Simulation summary

Formula; Symmetry; System; Method; Remark; Result
diffusion of the pair of substitutional P and a vacancy on Si sites along the (112)[1-10] symmetric tilt grain boundary in C11b WSi2; -; -; DFT (PBEsol); not checked against measurements; "migration energy barrier in the [1-10] direction 2.55 eV; migration energy barrier in the [11-1] direction 2.81 eV; migration barrier along the easiest direction, referenced to bulk 1.59 eV; migration barrier in the easiest direction minus the bulk's, plus the segregation energy -0.45 eV"
ScI3/AlH(CH3)2 thermal ALD of Al3Sc (ScI3 dosed first) on Al/Sc-terminated Al3Sc(111); -; doses: 10 Pa for 2 s then 100 Pa for 10 s, with 5 s purges; a mean-field microkinetic model on rev-vdW-DF2 (worse than guessing on published processes); "this model missed its lab check; saturation is unsure, as dense layers rebuild the surface; by-products leave only because the model's crowding weakens their binding; the cycles deposit an excess of the co-reactant's metal, with solid C favoured; the co-reactant alone keeps depositing its own metal; not yet steady"; net growth per cycle (GPC) of Al at 400 °C 15 atoms/nm²
indium gallium zinc oxide; P2/m; tin–vacancy defect pair (Sn_{Ga}–Vac_{In}), ordered-cation cell, In site, coordination number 6 (O), d_avg = 2.19 Å, M = 2 μB (q = 0), M = 1 μB (q = -1); HISS; "one charge is never the lowest (negative U); the same atoms are lower as another defect; from an extrapolated curve; such barriers missed their lab check, and real ones can be far lower"; "classical barrier to electron trapping by the defect in charge state 0, from configuration-coordinate curves 0.20 eV; classical hole capture barrier at charge -1 from the configuration coordinate diagram 0.03 eV"
carborundum; F-43m; compression ∥ [110], all other σij = 0; r2SCAN meta-GGA; -; smallest eigenvalue ρv² of the acoustic tensor under 12% compressive strain 24.4 GPa
hydroxylated (-111) surface of monoclinic HfO2 with 2.3 terminal and 2.3 bridging OH groups per nm²; -; C atom (bonded to O and Cr, and to O of the surface) of intact adsorbed Cr(CO)6, at a coverage of 0.76/nm²; r2SCAN+rVV10; a bond of the surface opens; "C-O bond distance 1.32 Å; C-Cr bond distance 2.07 Å; C–O(surf) bond length 1.28 Å; vertical position with respect to the top non-H surface atom prior to adsorption 0.5 Å"
Mg solute at the Σ9 (114)[1-10] STGB in fcc Cu; -; GB solute coverage = 0.92 atoms nm⁻²; r2SCAN meta-GGA; "this method missed its lab check; a lower structure may exist"; segregation energy at the most stable site, relative to the most stable site in bulk Cu (negative = bound) -0.50 eV
dissociation of adsorbed Al(CH3)I2 into adsorbed AlI2 and CH3 on the Al-terminated (110) surface of D0₂₃ ZrAl3; -; -; harmonic transition-state theory on r2SCAN+rVV10//rev-vdW-DF2; the same calculation in rev-vdW-DF2 missed its lab check on barriers; "log10 of the forward rate constant in s⁻¹ at 200 °C 12.5; log10 of the forward rate constant in s⁻¹ at 300 °C 12.5; log10 of the forward rate constant in s⁻¹ at 400 °C 12.6; log10 of the reverse rate coefficient in s⁻¹ per surface site at 300 °C, for unit coverages of the reacting species 11.9; log10 of the reactive sticking coefficient at 300 °C 0.0"
unsupported (100) film of bct (P42/mnm) AlN, 6 cation layers thick; -; indexed using lattice parameters 5.3, 5.3 and 3.1 Å, 2×1 simulation cell, 3 H2O per 33 Å² added to each of the two surfaces; one-shot HSE06 on r2SCAN+rVV10 orbitals and geometries; "this method missed its lab check; sensitive to the arrangement of H; the k-mesh can miss a band edge"; bulk-referenced ionization potential (average of the two surfaces) 6.05 eV